Simulation summary

LiHg2TlS4 (space group I-42m), chlorine dopant on a sulfur site, 1 of 16 replaced by r²SCAN => unit-cell parameter a 5.868 angstrom, unit cell dimension c 11.74 angstrom, mean distance between the dopant and its 4 nearest neighbours 2.767 angstrom, ΔV_atom/V_atom 1.526 %
Mg2Th (space group Fd-3m) by GGA-PBEsol => unit-cell parameter a 8.460 angstrom; vs experiment: a = 8.57 Å (C15 Cu2Mg type, high-temperature phase)